PtNb (P2/m, #10) / PET-OMat-S (machine-learned potential) (remark: without LO-TO splitting) / highest phonon wavenumber at q = 0 (without LO–TO splitting) 219 cm^-1
Zn3AuPd2 (P4/mmm, #123) / PET-OMAD-S (machine-learned potential) / formation energy per atom -0.47 eV/atom